Calculations on TiTaNbC3 (P3m1) (+0.75% biaxial strain in the (10-10) plane) with LDA yield a calculated E$_{gap}$ of 0.00 eV.
Calculations on monoclinic rubidium lanthanum manganese arsenide (RbLaMn$_4$As$_4$) (C2/m) (under +6.75% shear between [010] and [001]) with WC yield a calculated E$_{gap}$ of 0.00 eV.
With GGA-PBEsol, we obtain for tetragonal hafnium zirconium oxide (HfZrO$_4$) (P-4m2) a calculated E$_{gap}$ of 4.18 eV.
When unstrained WSnO4 (α, Pnna) is measured, the band gap is 1.7 eV (approximate). Calculations on WSnO4 (Pnna) (+1.2% biaxial strain in the (010) plane) with HSE06@PBE yield a calculated E$_{gap}$ of 2.42 eV.